compound	symmetry	case	method	remark	result
S substituting for Al at the RuAl(110)/Si-terminated 3C-SiC(111) coincidence interface	-	1.64 nm² of interface per solute atom, surface cell ratio 13:20, relative rotation 16.1°, residual SiC strain 0.8% / -1.3%	PBEsol	the same calculation in r2SCAN missed its lab check; an idealized interface, with no sites tried inside the SiC	Rice-Wang ΔW_sep per solute, solute retained on the cleaved RuAl surface (< 0 embrittling) -0.41 eV
silicon at a Σ7 (321)[-111] symmetrical tilt grain boundary in body-centered cubic molybdenum	-	on Mo sites, solute coverage 1.08 atoms/nm²	PBEsol + Landauer transport	the same calculation in r2SCAN missed its lab check on pure metals' clean boundaries; may not be converged	Δγ_GB (specific resistance change from the clean GB) 0.077 fΩ m²; specific resistance (resistance × area) 0.816 fΩ m²; average electron reflection coefficient 50.1 %; area-normalised Landauer conductance, G/A 0.6147 ×10¹⁵ S/m²
the reaction SiH4* + F* → SiH3* + HF* on Si-terminated tetragonal MoSi2(112)	-	-	rev-vdW-DF2	not checked against measurements	ΔE of reaction with adsorbates at infinite separation 0.90 eV
near-interfacial Si DB (three back bonds to C) with added H in a stack of SiO2 on (11-20)-face 4H-SiC	-	interface 2, depth 0.8 Å on the 4H-SiC side	HISS	one site in one model; a lower structure may be missing; the same calculation in HSE06 missed its lab check	detachment energy of hydrogen as a free atom, with the charge state staying at 0 3.76 eV; H binding energy E_b (vs. free atom, positive = bound, E_F at the 4H-SiC VBM) 1.77 eV; E_bind(H) (isolated-atom reference, exothermic positive, E_F at midgap of 4H-SiC) 3.61 eV; energy gain on capture of a neutral H atom from vacuum (Fermi level at the 4H-SiC conduction-band minimum, positive if exothermic) 3.51 eV
Cl-covered Ta(110) (4.9 Cl atoms per nm² on the terrace)	-	etch step *TaCl3 + *Cl → TaCl4(g) (the Ta is an adatom, and takes Cl from the terrace), lateral cell area of 1.23 nm²	r2SCAN+rVV10	not checked against measurements; a higher saddle may lie on the way	activation energy E_a 0.47 eV
nonpolar o-phase (Pbcn) ZrO2 (110) film with 2 layers of metal ions and vacuum on both sides	-	pristine surface, fixed symmetry, indexed using lattice parameters 5.0, 5.6 and 5.2 Å	r2SCAN+rVV10	not checked against measurements; the Pbcn crystal isn't quite a minimum; keeps its phase only while its symmetry is held	vertical distance from cation layer 1 to cation layer 2, counted from the surface and averaged over the upper and lower faces 3.724 Å
3C-silicon carbide	-	platinum-on-silicon substitution (PtSi), q = +2	HSE06	from a small supercell, whose images affect the defect strongly	d(Pt–C) for the 4 closest C atoms 1.99 Å; force constant k of the Pt–C stretch (4 nearest C atoms) 9.8 eV/Å²
surface reaction H2* + Cl* → HCl* + H* on the Al/Sc-terminated Al3Sc(111) surface	-	-	harmonic transition-state theory on optB88-vdW//rev-vdW-DF2	the same calculation in rev-vdW-DF2 missed its lab check on barriers	200 °C forward rate constant per site at unit coverages, log10(k/s⁻¹) -1.5; 300 °C forward rate constant per site at unit coverages, log10(k/s⁻¹) 0.9; 400 °C forward rate constant per site at unit coverages, log10(k/s⁻¹) 2.5; log10 k_b (s⁻¹ per site, unit coverages) at 300 °C 11.0
the reaction SiOH* → OH* + Si* on Si-terminated Mo3Si(110)	-	-	rev-vdW-DF2	-	TS O···Si distance (bond cleavage) 1.77 Å; ν_imag of the transition state (magnitude, slab frozen) 119 1/cm; q_Bader(ads) at the TS -0.24 e; zero-point energy correction to the forward activation energy -0.02 eV
Si(100)-(2×1):F with one F on each dimer atom	-	etch step (*Ge)2SiF2 → the surface without it + SiF2(g) (SiF2 leaving; once the site has reacted with 1 F2; Ge in place of three of the site's Si neighbours), lateral cell area of 1.18 nm²	rev-vdW-DF2//r2SCAN+rVV10	r2SCAN+rVV10 missed its lab check on desorption	ΔE to the separated products 2.23 eV; ΔE_des of the gaseous product 0.35 eV
tetragonal copper dialuminide (CuAl2)	I4/mcm, no. 140	randomly distributed N interstitials, 11.9 for every 100 atomic sites of the perfect crystal	PBEsol	a cell changed shape, which a film might not allow	N(E_F) 0.27 states/(eV atom)
Ir(111)-(2×2) with 0.25 ML of O in fcc sites	-	Zn atom (in CH3Zn; bonded to C, and to 3 Ir of the surface) of reacted ZnMe2 (split into CH3Zn (on Ir) and CH3 (on Ir)), surface coverage 0.98 nm⁻²	r2SCAN on r2SCAN+rVV10 geometries	other products may be lower	ground-state Bader charge of Zn 0.70 e; Q_Bader of Zn (final state, incl. core-hole charge) 1.11 e; adsorbate's uptake of Bader electrons in response to core ionisation (overstates the charge transfer) 0.64
amorphous In-Ga-Zn oxide (In:Ga:Zn = 4:1:1)	-	O atom (bonded to 3 In and 1 Ga; 3.22 Å from the defect) at an O vacancy (charge 0; the missing O was bonded to 3 In and 1 Zn; nearest metals In at 1.7 Å, In at 2.1 Å, Zn at 2.3 Å, In at 2.4 Å and Zn at 3.3 Å)	r2SCAN	not checked against measurements; a learned potential made the glass; it may ionize in a larger cell; with the core hole its sign may differ	O 1s XPS binding energy shift (initial-state approximation) referenced to the mean of all O sites in the defect-free film 0.03 eV; O 1s BE shift (initial state only, same atom, defective minus pristine) -0.15 eV
solid Ni(tmeda)(acac)2	-	molecular crystal, space group Pc, 2 formula units per primitive cell	rev-vdW-DF2	-	mass density 1.352 g cm⁻³; lattice constant along the unique axis 9.890 Å
rhombohedral PZT 50/50 (Pb2ZrTiO6)	R3m, no. 160	tungsten at an interstitial site (W_{i}), μ_i = μ_i(pure element) for every species	HSE06	a lower state may be missing; a hybrid suits this metal reservoir poorly; not checked against measurements	E_f(q = +4, E_F = E_VBM) -5.43 eV; E_f(q = +3, E_F = E_VBM) -3.00 eV; E_f(q = +2, E_F = E_VBM) -0.43 eV; E_f(q = +1, E_F = E_VBM) 2.33 eV; E_f(q = 0, E_F = E_VBM) 5.54 eV; E_f(q = -2, E_F = E_VBM) 12.07 eV
diamond-cubic Ge	Fd-3m	vacancy of Ge next to interstitial O, at the measured lattice, charge -1, spin 1/2, about Cs symmetry, nucleus: Ge with 4 Ge at 2.45 to 2.49 Å, 7.51 Å from the atom with the most spin	DD-PBE0 on HSE06 geometries	probably depends on the cell's size; sensitive to the k-mesh	∫(ρ↑ − ρ↓) dV over the atom's Voronoi cell 0.024 electrons
amorphous InGaZnO4 with a low mass density of 5.24 g cm⁻³	-	O atom (bonded to 2 Ga and 2 Zn; to 1 Ga and 2 Zn without the defect; 3.82 Å from the defect) at an O vacancy (charge +2; the missing O was bonded to 1 In, 2 Ga and 1 Zn; nearest metals Ga at 1.9 Å, Ga at 2.0 Å, Zn at 2.1 Å, In at 2.5 Å and Zn at 3.7 Å)	r2SCAN	not checked against measurements; a learned potential made the glass; includes a lasting rearrangement of the glass; without the cell's charged background, about 0.2 eV higher per unit of positive charge; with the core hole its sign may differ	O 1s XPS binding energy shift (initial-state approximation) referenced to the mean of all O sites in the defect-free film 0.04 eV; O 1s BE shift (initial state only, same atom, defective minus pristine) -0.03 eV
bulk MgCl2	R-3m	etch reaction MgCl2(s) + N2H4(g) → MgCl2(N2H4)(g)	rev-vdW-DF2//r2SCAN+rVV10	only r2SCAN+rVV10 has a lab check's verdict	ΔE_overall per atom removed 1.14 eV
clean tungsten (110) surface	-	reaction MoOF4 → MoF4* + O*, lateral cell area: 1.13 nm²	optB88-vdW//r2SCAN+rVV10	r2SCAN+rVV10 missed its lab check on barriers; a higher saddle may lie on the way	saddle-point energy relative to the isolated reactants -3.64 eV; highest barrier measured from an on-path minimum 0.11 eV
Ti at the coincidence interface of Ru(0001) with Al-terminated α-Al2O3(0001)	-	0.76 nm² of interface per solute atom, surface cell ratio 3:1, relative rotation 30°, residual Al2O3 strain -1.6% / -1.6%	PBEsol	not checked against measurements; an idealized interface, with no sites tried inside the Al2O3; the cell's two interfaces act on each other across the thin layer	impurity segregation energy from substitutional solution in bulk ruthenium, energetically most favourable site (negative if bound) -0.70 eV
wurtzite AlN, 180° domain wall, (10-10) wall plane	-	IDB* zigzag inversion domain boundary, -4% biaxial strain perpendicular to the c axis	r2SCAN+rVV10	this method missed its lab check	dilation across the domain wall 2 pm
an isolated pair of neutral In and Hg atoms	-	lowest electronic state found, positive if the Hg end is positive	scalar-relativistic r2SCAN	-	permanent dipole moment (PDM) at R = 1.5 Å 0.04 D; permanent dipole moment (PDM) at R = 1.6 Å 0.17 D; permanent dipole moment (PDM) at R = 1.8 Å 0.29 D; permanent dipole moment (PDM) at R = 2 Å 0.31 D; permanent dipole moment (PDM) at R = 2.2 Å 0.29 D; permanent dipole moment (PDM) at R = 2.4 Å 0.25 D
short-circuited NbN(110)/wurtzite AlN(0001)/NbN(110) capacitor	-	8 cation layers thick, rock-salt NbN strained to match the film, abrupt interfaces, single domain	r2SCAN+rVV10	not checked against measurements	out-of-plane polarization at the film center normalized to the bulk value 98 %
gaseous ZrCl3(OtBu)	-	name: (tert-butoxo)trichlorozirconium	binary-encounter-Bethe (BEB) theory on Hartree-Fock orbitals with an ωB97M-V threshold	not checked against measurements; Hartree-Fock's electronic state may differ from DFT's	k_ion (Maxwellian electrons, k_BT = 2 eV) 3.4e-16 m³/s; k_ion (Maxwellian electrons, k_BT = 3 eV) 3.5e-15 m³/s; k_ion (Maxwellian electrons, k_BT = 5 eV) 2.7e-14 m³/s; k_ion (Maxwellian electrons, k_BT = 10 eV) 1.5e-13 m³/s